Calculated properties

formula, case, theory, remark, result
Ta₂₈.₅₇O₇₁.₄₃ glass (at.%), tantalum-site tin, hybrid DFT (HSE06), this method failed its lab check; a learned potential made the glass, standard deviation over sites of the transition level above valence band (0/-1) 0.14 eV; standard deviation over sites of the transition level above valence band (-1/-2) 0.27 eV; standard deviation over sites of the transition level above valence band (-2/-3) 0.38 eV; standard deviation over sites of the transition level above valence band (-1/-3) 0.12 eV
amorphous Ge49Sb12Se39, -, r2SCAN+rVV10, a learned potential made the glass; this method failed its lab check; its conductivities tend to be low, Allen-Feldman thermal conductivity (100 K) 0.181 W/(m K); Allen-Feldman thermal conductivity (150 K) 0.194 W/(m K); Allen-Feldman thermal conductivity (200 K) 0.200 W/(m K); Allen-Feldman thermal conductivity (250 K) 0.202 W/(m K); Allen-Feldman thermal conductivity (400 K) 0.205 W/(m K); Allen-Feldman thermal conductivity (500 K) 0.206 W/(m K)